Calculated properties

- bixbyite In2O3 in Ia-3, No. 206, Mo_In–Al_In center, charge +1, spin 1, on the In site with 6 O at a mean 2.18 Å and the In site with 6 O at a mean 2.19 Å, about C1 symmetry, nucleus: In with 6 O at 2.11 to 2.28 Å, 3.37 Å from the atom with the most spin: DD-PBE0 on HSE06 geometries indium-115 quadrupole coupling constant eQV_zz/h -97.3 MHz, spin density integrated over the atom's Voronoi cell 0.006 electrons